Simulation summary

[r²SCAN+rVV10] methylated amorphous SiO2 (a model of SiOCH), with 2.8 Si-CH3 and 1.4 OH per nm², reaction HCOOH → O2CH* + H* (by O-H scission, opening one of the surface's Si-O bonds), 1.45 nm² cell (remark: one patch of a glass that a learned potential made; the slab may have a lower form): length of the new H-O bond in the product = 0.99 Å, length of the new O-Si bond in the product = 1.71 Å